First-principles data

r2SCAN meta-GGA predicts that a Co_Zn center in ZnInGaO4 (indium gallium zinc oxide) (space group R3m) (ordered configuration, charge state 0, spin S = 3/2) has a Co self-force constant along the softest principal axis of 10.9 eV/Å², an on-site force constant of Co along the intermediate principal axis of 11.9 eV/Å² and a largest eigenvalue of the on-site force-constant matrix of Co of 11.9 eV/Å².